With PET-OMat-S (machine-learned potential), we obtain for InGa2N2Sb in Cm a B_0 of 89 GPa. With MACE-MPA-0 (machine-learned potential), we obtain for Zn2MgLa in Amm2 (remark: doubtful: it relaxed to a cell whose proportions differ from the given one's by over 8%) a B_0 of 41 GPa. Calculations on GaCuNaBO4 in I-4 with MACE-MPA-0 (machine-learned potential) yield a B_0 of 116 GPa. With MACE-MPA-0 (machine-learned potential), we obtain for NbHf2TiC4 in Pmm2 a B_0 of 274 GPa.